{"compound": "InAl2Sb3", "space_group": "Cm", "method": "revPBE", "remark": "doubtful: it includes the strain energy of another functional's geometry", "energy relative to the Cm order with 50% unlike pairs [meV/atom]": 7.562}
{"compound": "monoclinic MgZn₂O₃", "space_group": "Cm, no. 8", "system": "Cm ordering, 44% unlike pairs", "method": "PBEsol+U", "remark": "doubtful: it includes the strain energy of another functional's geometry", "energy relative to the Cm order with 50% unlike pairs [meV/atom]": 0.717}